DFT results

[r²SCAN + T-matrix and Boltzmann transport] zinc-blende InP (space group F-43m), B on P's site, neutral, 2 unpaired electrons (remark: this method missed its lab check; leaves out scattering by the defect's spin or reorientation; rough, as it's largely extrapolated to long waves; rough, as its electronic state depends on the k-points; sensitive to a small gap between the defect's levels): phonon thermal conductivity at 300 K and a defect density of 1 × 10²¹ cm⁻³ = 5.78 W m-1 K-1
[LAK on r²SCAN geometries] amorphous In-Zn oxide (In:Zn = 5:1), O atom (bonded to 3 In at 2.08 to 2.10 Å) (the lower in coupling of 2 such), defect-free, quenched sample 3 (remark: such values missed their lab check; a learned potential made the glass; the sign means little, as η is near 1): ¹⁷O QCC (C_Q) = -5.04 MHz
[LAK on r²SCAN geometries] amorphous In-Ga-Zn oxide (In:Ga:Zn = 1:1:2), Ga atom (bonded to 4 O; 3.67 Å from the defect) at interstitial H (charge -1; as H on metal; nearest metals Zn at 1.8 Å, Zn at 1.8 Å, Zn at 2.5 Å, Zn at 2.7 Å and In at 3.0 Å) (remark: such values missed their lab check; a learned potential made the glass; usually not the lowest form at this charge): ⁷¹Ga quadrupolar coupling constant C_Q = 16.1 MHz
[DFT-r2SCAN] amorphous In-Ga-Zn oxide (In:Ga:Zn = 2:1:3), In atom (with a share of the trapped electrons; neighbours O at 2.13, 2.29, 2.34, 2.56 and 2.57 Å; nearest metal Zn at 2.61 Å; 2.85 Å from the defect) at interstitial H (charge -1; as a hydroxyl; nearest metals Zn at 2.5 Å, Zn at 2.6 Å, Zn at 2.6 Å, Ga at 2.7 Å and In at 2.7 Å) (remark: a learned potential made the glass; it may ionize in a larger cell; metals trap two of the electrons, and in HSE06 such forms are almost never as stable as charge +1): excess s-electron population in the atomic sphere over that of the same atom in the absence of the defect = 0.20